Computed values

Compound, Symmetry, Functional, Result
CsRbPdH2, R3m, r²SCAN+rVV10 shifted to the HSE06 gap, refractive index for 589 nm light polarised normal to the c axis 2.18; refractive index along the c axis at 589 nm 1.87
La4N2Se3, "C2/m, #12", r²SCAN+rVV10 shifted to the HSE06 gap, refractive index n for 589 nm light polarised at 25° to the c axis 2.75; b-axis refractive index at 589 nm 2.80; refractive index at 589 nm in a direction 59° from the a axis 2.85
Ca2SeS, P4/mmm, r²SCAN shifted to the HSE06 gap, refractive index for 589 nm light polarised normal to the c axis 2.28; refractive index along the c axis at 589 nm 2.27
SrPb2CdCl8 (strontium lead cadmium chloride), "P2/m, #10", r²SCAN shifted to the HSE06 gap + SOC, refractive index n for 589 nm light polarised at 31° to the c axis 1.95; refractive index at 589 nm in a direction 31° from the a axis 1.98; b-axis refractive index at 589 nm 2.00
Li2MnO6Po, "Pnn2, #34", r²SCAN shifted to the HSE06 gap, refractive index na at 589 nm 2.35; b-axis refractive index at 589 nm 2.64; refractive index along the c axis at 589 nm 2.51
BaAgVS4 (barium silver vanadium sulfide), "P21/m, #11", r²SCAN+rVV10 shifted to the HSE06 gap, refractive index at 589 nm in a direction 25° from the a axis 3.23; b-axis refractive index at 589 nm 3.23; refractive index n for 589 nm light polarised at 43° to the c axis 3.45
RbKZnH4 (rubidium potassium zinc hydride), "Cmcm, #63", r²SCAN shifted to the HSE06 gap, refractive index na at 589 nm 1.71; b-axis refractive index at 589 nm 1.72; refractive index along the c axis at 589 nm 1.71
BrH2ISr2, "P4mm, #99", r²SCAN+rVV10 shifted to the HSE06 gap, refractive index for 589 nm light polarised normal to the c axis 2.01; refractive index along the c axis at 589 nm 2.02
Cl2HgSb2Se2, "C2/m, #12", r²SCAN+rVV10 shifted to the HSE06 gap, refractive index n for 589 nm light polarised at 51° to the c axis 3.30; refractive index at 589 nm in a direction 34° from the a axis 3.44; b-axis refractive index at 589 nm 3.68
SrSn2Te3 (strontium tin telluride), "Immm, #71", r²SCAN+rVV10 shifted to the HSE06 gap, refractive index na at 589 nm 5.36; b-axis refractive index at 589 nm 3.44; refractive index along the c axis at 589 nm 5.16
RbLiBe2Br6, R-3, r²SCAN+rVV10 shifted to the HSE06 gap, refractive index for 589 nm light polarised normal to the c axis 1.74; refractive index along the c axis at 589 nm 1.64
Li2AgOsCl8 (lithium silver osmium chloride), "P-1, #2", r²SCAN+rVV10 shifted to the HSE06 gap, refractive index n for 589 nm light polarised at 4° to the c axis 1.41; index of refraction at 35° to the b-axis for a wavelength of 589 nm 2.04; refractive index at 589 nm in a direction 45° from the a axis 2.37
Bi3Mn2Sb3O14, R-3m, r²SCAN+U shifted to the HSE06 gap, refractive index for 589 nm light polarised normal to the c axis 2.28; refractive index along the c axis at 589 nm 2.26
Ca3B2N4, Cmce, r²SCAN shifted to the HSE06 gap, refractive index na at 589 nm 2.01; b-axis refractive index at 589 nm 2.03; refractive index along the c axis at 589 nm 2.05
P3Te2O12, R-3, r²SCAN shifted to the HSE06 gap, refractive index for 589 nm light polarised normal to the c axis 1.89; refractive index along the c axis at 589 nm 1.74
Sr2SnS4 (strontium tin sulfide), "Ama2, #40", r²SCAN+rVV10 shifted to the HSE06 gap, refractive index na at 589 nm 2.33; b-axis refractive index at 589 nm 2.30; refractive index along the c axis at 589 nm 2.38
Mg2InMoO6 (magnesium indium molybdenum oxide), "P1, #1", r²SCAN+U shifted to the HSE06 gap, principal refractive index at 589 nm approximately along b* 2.12; refractive index n for 589 nm light polarised at 46° to the c axis 2.15; refractive index at 589 nm in a direction 20° from the a axis 2.27
CmHSe, "P-6m2, #187", r²SCAN shifted to the HSE06 gap, refractive index for 589 nm light polarised normal to the c axis 2.97; refractive index along the c axis at 589 nm 2.99
indium orthovanadate, "Pnc2, #30", r²SCAN shifted to the HSE06 gap, refractive index na at 589 nm 2.48; b-axis refractive index at 589 nm 2.48; refractive index along the c axis at 589 nm 2.25
RbLiPbS2, C2/m, r²SCAN+rVV10 shifted to the HSE06 gap, refractive index n for 589 nm light polarised at 42° to the c axis 2.30; b-axis refractive index at 589 nm 2.37; refractive index at 589 nm in a direction 39° from the a axis 2.39
BrIP2Sr4, "R-3m, #166", r²SCAN+rVV10 shifted to the HSE06 gap, refractive index for 589 nm light polarised normal to the c axis 2.54; refractive index along the c axis at 589 nm 2.48
La10Bi8O27 (lanthanum bismuth oxide), "P1, #1", r²SCAN shifted to the HSE06 gap, refractive index n for 589 nm light polarised at 37° to the c axis 2.16; index of refraction at 54° to the b-axis for a wavelength of 589 nm 2.22; refractive index na at 589 nm 2.23
C18H12Cl2N2O, "P-1, #2", r²SCAN+rVV10 shifted to the HSE06 gap, index of refraction at 40° to the b-axis for a wavelength of 589 nm 1.62; refractive index at 589 nm in a direction 19° from the a axis 2.13; refractive index n for 589 nm light polarised at 42° to the c axis 2.28
Br4Cl2Cs2Pu, "C2/m, #12", r²SCAN+rVV10 shifted to the HSE06 gap, refractive index n for 589 nm light polarised at 31° to the c axis 1.87; index of refraction at 21° to the b-axis for a wavelength of 589 nm 1.95; refractive index at 589 nm in a direction 34° from the a axis 1.99